DFT results

Nitrogen in an interstitial position in low quartz (SiO₂) (charge -2, spin 1/2, about C1 symmetry, nucleus: O with 2 Si at 1.60 Å, 2.87 Å from the atom with the most spin) was studied in r2SCAN on HSE06 geometries (remark: this charge is never the stable one; in a test radical the isotropic part was over 25% off the all-electron value), where its ¹⁷O isotropic hyperfine coupling constant equals -4.14 MHz and its axial component of the ¹⁷O hyperfine tensor, (A∥ − A_iso)/2 equals -1.43 MHz.

Interstitial Ni in monoclinic HfO2 (P21/c) (charge +3, spin 1/2, about C1 symmetry, nucleus: O with 1 Ni at 1.83 Å and 3 Hf at 2.18 to 2.28 Å, 1.83 Å from the atom with the most spin) was studied in PBEsol on HSE06 geometries, where its ¹⁷O isotropic hyperfine coupling constant equals -3.35 MHz, its axial component of the ¹⁷O hyperfine tensor, (A∥ − A_iso)/2 equals 3.36 MHz, its ¹⁷O quadrupole coupling constant equals -5.65 MHz and its spin density integrated over the atom's Voronoi cell equals 0.016 electrons.

Within DD-PBE0 on HSE06 geometries, Zn on Al's site in α-Al2O3 (R-3c) (charge +1, spin 1, about C3 symmetry, nucleus: O with 3 Al at 1.85 to 1.96 Å and 1 Zn at 1.93 Å, 2.71 Å from the atom with the most spin, mean of 3 alike) is found to have a ¹⁷O isotropic hyperfine coupling constant of -10.1 MHz, an axial component of the ¹⁷O hyperfine tensor, (A∥ − A_iso)/2 of -12.3 MHz, a ¹⁷O quadrupole coupling constant of -4.09 MHz and a spin density integrated over the atom's Voronoi cell of 0.138 electrons.

Within HSE06, a missing oxygen atom in monoclinic ZrO₂ (P2₁/c) (charge -1, spin 1/2, on the O site with 4 Zr at a mean 2.21 Å, about C1 symmetry, nucleus: O with 4 Zr at 2.13 to 2.30 Å, 3.94 Å from the atom with the most spin) is found to have a ¹⁷O isotropic hyperfine coupling constant of -2.30 MHz, an axial component of the ¹⁷O hyperfine tensor, (A∥ − A_iso)/2 of -3.48 MHz, a ¹⁷O quadrupole coupling constant of -1.33 MHz, a η_EFG of 0.09, a spin density integrated over the atom's Voronoi cell of 0.045 electrons and a PAW-sphere p spin population of the atom of 0.011 electrons.

Cu on Hf's site in HfZrO4 (Pc) (polar orthorhombic phase, Hf and Zr in alternate (001) planes, charge 0, spin 3/2, about C1 symmetry, nucleus: O with 1 Cu at 2.03 Å, 1 Hf at 2.36 Å and 1 Zr at 2.37 Å, 2.03 Å from the atom with the most spin) was studied in DD-PBE0 on HSE06 geometries (remark: a lower, rearranged state exists), where its ¹⁷O isotropic hyperfine coupling constant equals -29.0 MHz, its axial component of the ¹⁷O hyperfine tensor, (A∥ − A_iso)/2 equals -39.5 MHz, its ¹⁷O quadrupole coupling constant equals -13.2 MHz and its spin density integrated over the atom's Voronoi cell equals 0.948 electrons.

A missing zinc atom paired with indium at the zinc position in ZnO (charge +1, spin 1, about Cs symmetry, nucleus: O with 4 Zn at 1.95 to 1.98 Å, 3.01 Å from the atom with the most spin, mean of 2 alike) was studied in PBEsol on HSE06 geometries, where its ¹⁷O isotropic hyperfine coupling constant equals -0.95 MHz, its axial component of the ¹⁷O hyperfine tensor, (A∥ − A_iso)/2 equals -3.72 MHz, its ¹⁷O quadrupole coupling constant equals -0.51 MHz and its spin density integrated over the atom's Voronoi cell equals 0.048 electrons.